First-principles data

PdPt2Se4 (Fd-3m) by r²SCAN => Im ε_inter at ħω = 3 eV 8.4, Im ε_inter at ħω = 5 eV 4.2
TaPd6Te (P4/mmm) by r²SCAN => modulus of rigidity (G) 41.4 GPa, Young's modulus (Y) 114 GPa, lateral contraction ratio ν 0.38, ρ_calc 12.2 g cm⁻³, bulk modulus 156 GPa, universal anisotropic index 1.5